First-principles data

We ran rev-vdW-DF2 on the band of the Si-H stretch of SiH bonded to three Si (one mode per cell) at the reacting site before the step O-H* + HfCl4 → O-HfCl3* + HCl on fully passivated Si(100)-2×1 with one OH on each dimer atom along one side of the row and one H on each along the other (1.2 nm² surface cell) and found that its wave number (harmonic) is 2074 1/cm.
We ran r2SCAN with HSE06 band edges + a polaron self-interaction correction on Ti-site Al in rhombohedral TiBaO3 (R3m) (remark: a charge may not be stable; such peaks were too low in GaN; this method missed its lab check on levels) and found that its peak photon energy emitted if electron capture by the 0 charge state is radiative is 2.01 eV.
We ran r2SCAN+rVV10 on (Ca, Zr) co-doped layered hexagonal AlN with 25% Ca and 25% Zr on the cation sites, layers held flat (0 GPa, Al24Ca12Zr12N48 quasirandom supercell, single configuration) (remark: not checked against measurements) and found that its E − E_wz is 107.2 meV per formula unit.
We ran r2SCAN-D4//PBE0-D3(BJ) on the gas-phase reaction Bi(OH) → Bi + OH (remark: not checked against measurements) and found that its bond dissociation enthalpy at 298 K is 262.4 kJ mol⁻¹.
We ran r2SCAN+rVV10 on iPrOH adsorbed on amorphous SiO2 with 4.1 F per nm² (molecularly adsorbed at 0.69 per nm²) (remark: one small patch, and a learned potential made the glass; the surface is metastable, as it has a lower form) and found that its substrate deformation energy E_def,sub is 0.09 eV, its deformation energy of the adsorbate is 0.01 eV, its ΔE_int of the deformed adsorbate and slab is -0.67 eV and its adsorption energy contribution from nonlocal vdW correlation is -0.32 eV.
We ran DFT (PBEsol) on wurtzite AlN with Mg on 16.7% of the cation sites and Zr on 16.7% of the cation sites (stress-free, one quasi-random Al32Mg8Zr8N48 cell, lowest unconstrained path found for polarization reversal in 48 formula units) (remark: not checked against measurements) and found that its polarization reversal barrier is 58.1 meV per formula unit.
When an unsupported (10-10) slab of corundum-type α-Al2O3 (space group R-3c) containing 12 cation layers (2 adsorbed NH3 per face per 62 Å² surface unit cell, indices based on a 4.8 × 4.8 × 13.0 Å unit cell) is calculated with PBEsol on r2SCAN+rVV10 geometries (remark: not checked against measurements), the surface energy per unit area (mean of both faces, relative to the crystal and free NH3 at 0 K) is 1.35 J m-2, the energy relative to bulk corundum (α phase, R-3c) and isolated NH3 at 0 K is 216.2 meV per cation and the integral adsorption energy per NH3, starting from the uncovered film (negative for exothermic uptake) is -1.816 eV.
When butanoic acid adsorbed on OH-terminated amorphous HfO2 (6.7 OH nm⁻²) (surface cell area 1.19 nm²) is calculated with rev-vdW-DF2//r2SCAN+rVV10 (remark: not checked against measurements; one patch of a glass that a learned potential made), the molecular adsorption energy, E(surface + molecule) − E(surface) − E(molecule) is -1.33 eV.
We ran r2SCAN+rVV10 on one Ir atom on free-standing monolayer h-BN with a single B vacancy, at 2% biaxial tension (remark: this method missed its lab check) and found that its maximum binding energy over all sites, relative to the free atom (positive = bound) is 9.25 eV, its transition-state energy for penetration relative to the free atom is -7.56 eV, its relative energy of the deepest site (zero: Ir atom in its bulk) is -1.67 eV, its energy of the penetration transition state referenced to bulk Ir is 0.02 eV, its energy at the most stable site relative to an adatom on the pristine sheet is -8.07 eV and its energy of the penetration transition state referenced to the adatom on the pristine sheet is -6.37 eV.
When a Ga atom (neighbours O at 1.86, 1.99, 1.99 and 2.17 Å; H at 1.63 Å; nearest metal Zn at 2.91 Å; 1.63 Å from the defect) at interstitial H (charge -1; as H on metal; nearest metals Ga at 1.6 Å, Zn at 1.8 Å, Zn at 2.8 Å, Ga at 2.9 Å and Ga at 2.9 Å) in amorphous Ga-Zn oxide (Ga:Zn = 1:2) is calculated with DFT (r2SCAN) (remark: not checked against measurements; a learned potential made the glass; usually not the lowest form at this charge; without the cell's charged background, about 0.2 eV higher per unit of positive charge; with the core hole its sign may differ), the ΔE_B(Ga 1s, initial state) with respect to the pristine-film Ga average is 0.22 eV and the Ga 1s BE shift (initial state only, same atom, defective minus pristine) is -0.01 eV.
When interstitial O (O_{i}) diffusion in HfN (Fm-3m) is calculated with DFT (r2SCAN) (remark: not checked against measurements), the classical energy barrier to three-dimensional migration (no ZPE) is 2.44 eV and the ZPE-corrected migration barrier for 3D diffusion is 2.39 eV.
When gaseous IrCp(C2H4) (name: (cyclopentadienyl)(ethylene)iridium) is calculated with r2SCAN-D4//ωB97X-D3(BJ) (remark: not checked against measurements), the first vertical ionization energy is 6.98 eV, the adiabatic ionization energy (AIE) is 6.79 eV, the VEA is 0.67 eV, the adiabatic electron affinity is 0.93 eV and the VDE of the anion is 1.10 eV.
We ran hybrid DFT (HSE06) on a normal Si–Si bond in the vicinity of the Si(001)-SiO2 interface (model no. 3) (1.5 Å on the Si side of interface 1, site with 1 O and 3 Si bonded neighbours) (remark: one site in one model) and found that its spin-only total magnetic moment of the supercell, charge state 0 is 0.00 Bohr magnetons and its minimum Si–Si distance across the vacancy (q = 0) is 2.31 Å.
We ran hybrid DFT (HSE06) on Ga-site Ca in beta-Ga2O3 (4i Wyckoff site, 6 O neighbours, mean distance 2.00 Å) (remark: a lower state may be missing; a further charge may be stable; not checked against measurements) and found that its q_min (lowest stable charge state) is -1 e.
We ran transition-state theory on rev-vdW-DF2//r2SCAN+rVV10 on the reaction Hf(MeCp)2Me(OMe) → Hf(MeCp)2(OMe)* + Me* (Hf(MeCp)2Me(OMe) = methoxo(methyl)bis(methylcyclopentadienyl)hafnium) at a full inhibitor layer of 3-hexyne (bound by hexyne → C6H9* + ½ H2; 3.4 per nm²), less one molecule per cell, on bare W(110) surface (surface cell area 1.48 nm², p = 10 Pa) (remark: not checked against measurements; from a constrained structure, not a true saddle; with estimated vibrations) and found that its log k (base 10, k in s⁻¹) for the surface reaction from the adsorbed state at 250 °C is -9.3.
When the product complex of the gas-phase ligand exchange Rh(Me-amd)(CO)2 + AlH3 → RhH(CO)2 + AlH2(Me-amd) (singlet; Me-amd: N,N'-dimethylacetamidinate) is calculated with PW6B95-D3(BJ)//ωB97X-D3(BJ) (remark: not checked against measurements), the enthalpy relative to the separated reactants at 298 K is -251.8 kJ mol⁻¹.
When AlMe2Cl adsorbed on fluorinated rutile GeO2(110), with 5.6 terminal F and 5.6 bridging F per nm² (molecularly adsorbed at 0.93 per nm²) is calculated with RPBE-D3//r2SCAN+rVV10 (remark: not checked against measurements; the gap nearly closes, so it's sensitive to the cell and method; depends on the slab's thickness; counts from the monomer, though the vapour can be largely dimers; at best metastable, as a reacted form is lower in r2SCAN+rVV10), the E_ads (negative for stable adsorption) is -0.80 eV.
When the reaction O(surface) + 2 HCl(g) → 2 Cl(surface) + H2O(g) on initially clean a-InGaZnO4 after O → 2 Cl exchange at 3.4 O sites per nm² (1.16 nm² supercell) is calculated with r2SCAN+rVV10 (remark: not checked against measurements; a rebuilt layer, which a real surface needn't reach; one patch of a glass that a learned potential made), the mean energy of reaction for building up this coverage from zero is -2.57 eV and the mean ΔE_rxn from 1.7 nm⁻² up to this coverage is -2.28 eV.
We ran RPBE//r2SCAN+rVV10 on the reaction In* + 3 F* + 3 Zn(C2H5)2(g) → In vacancy + In(C2H5)3(g) + 3 ZnF(C2H5)(g) at a top In atom (originally bonded to 3 O and 3 F) on fluorinated bixbyite In2O3(111), with 3.4 F per nm² (1.78 nm² cell) (remark: r2SCAN+rVV10 missed its lab check on which materials etch) and found that its overall reaction energy per atom removed is 2.98 eV.
When the elementary step SiI2(CH3)2* + * → SiI(CH3)2* + I* on Cu(111) is calculated with rev-vdW-DF2 (remark: not checked against measurements; an adsorbate has partly split), the reaction energy with each species adsorbed separately is -1.29 eV.
When an isolated system of two neutral copper atoms (lowest electronic state obtained, classical binary collision, repulsive part of the potential only, energy in the centre-of-mass frame) is calculated with scalar-relativistic ωB97M-V (remark: not checked against measurements), the diffusion cross section at 100 eV is 3.48 Å², the diffusion cross section at 300 eV is 2.17 Å², the diffusion cross section at 1000 eV is 1.14 Å² and the diffusion cross section at 3000 eV is 0.589 Å².
We ran RPBE//rev-vdW-DF2 on the reaction CH2CHCCH* → CH2CHCC* + H* on Al/Co-terminated CoAl(110) (remark: not checked against measurements) and found that its reaction energy with each species adsorbed separately is -0.02 eV.
We ran scalar-relativistic MP2 on an isolated pair of neutral F atoms (lowest electronic state found, relative to the separate atoms) (remark: not checked against measurements) and found that its interaction energy at a separation of 0.3 Å is 862.3 eV, its interaction energy at a separation of 0.35 Å is 597.2 eV, its interaction energy at a separation of 0.4 Å is 418.5 eV, its interaction energy at a separation of 0.5 Å is 211.5 eV, its interaction energy at a separation of 0.6 Å is 109.3 eV and its interaction energy at a separation of 0.7 Å is 56.30 eV.
We ran DFT (PBEsol) on the Σ5 (310)[001] symmetric tilt grain boundary in rock-salt TaC (remark: not checked against measurements) and found that its grain boundary energy is 2.438 J m-2.